Simulation summary

compound  symmetry  method  remark  Sc5GaN6–Al5GaN6 mixing energy (C2/m endmembers as reference) [meV per atom]
Sc2Al3GaN6 (scandium aluminum gallium nitride)  Cm  PW91  doubtful: it includes the strain energy of another functional's geometry  81.73